[HSE] Ca3Ag2Ge4 [C2/m, #12], (010) face, 6.5 Å thick film: E_vac − E_F = 3.77 eV
[r2SCAN+D3(BJ)-ATM] NbVC [C2/m, #12], (010) face, 9.0 Å thick film: DOS within ~0.2 eV of E_F = 0.589 states/eV per atom
[HSE12s] W2TiSi2C5 [R3m], neutral Si vacancy (site 2 of 2), 40-atom cell: DOS within ~0.4 eV of E_F = 0.248 states/eV per atom
[GGA-PBEsol] Y3Co2Zn [P4/mmm, #123], (110) face, 9.4 Å thick film: DOS within ~0.2 eV of E_F = 0.901 states/eV per atom, largest single-site spin moment (m_max) = 0.001 μ_B
[BEEF-vdW] Ti5Se4 [I4/m, #87], La substituting for Ti (7-fold site), x_La = 20%: DOS within ~0.4 eV of E_F = 0.959 states/eV per atom
[GGA-PBEsol] Hf4MnFe3 [P4/mmm, #123], (110) face, 6.6 Å thick film: E_vac − E_F = 4.35 eV
[GGA-PBEsol] stannite Cu2CdSnS4 [I-42m], Ge substituting for S, 1 in 16 (remark: doubtful: it includes the strain energy of another functional's geometry): energy of substitution = 2.37 eV
[r²SCAN] L12 Fe3Pt [Pm-3m, #221], Ni substituting for Pt, 1 out of 8: lattice parameter a = 3.728 angstrom, average distance from the dopant site to its 12 nearest neighbors = 2.581 angstrom, atomic volume change ΔΩ/Ω_0 = -1.252 %